DFT results

Task: estimate the HSE06 result for SrNb$_2$S$_4$ (space group Pbcm, No. 57).
Answer: computed E$_g$ 1.15 eV

Q: What does HSE06 give for KSi2O4(OH) (space group C2/m)?
A: The computed E$_g$ is 6.63 eV.

Task: estimate the HSE06 result for Ce4Tm11S22 (space group C2/m) (remark: 4f levels left out).
Answer: computed E$_g$ 0.00 eV

Task: estimate the HSE06 result for C$_{16}$H$_{18}$N$_2$ (space group P$\bar{1}$, No. 2).
Answer: computed E$_g$ 2.70 eV

Q: What does r²SCAN give for Ag$_2$TaV$_2$Se$_6$ (space group C2/m, No. 12)?
A: The computed E$_g$ is 0.38 eV.

Q: What does HSE06 give for In$_2$AlAsSe$_3$ (space group Cm, No. 8)?
A: The computed E$_g$ is 1.37 eV.

Q: What does HSE06 give for K3Pa2NpN6 (space group C2/m)?
A: The computed E$_g$ is 2.66 eV.

Q: What does HSE06 give for SrUCl$_6$ (space group R$\bar{3}$, No. 148)?
A: The computed E$_g$ is 3.30 eV.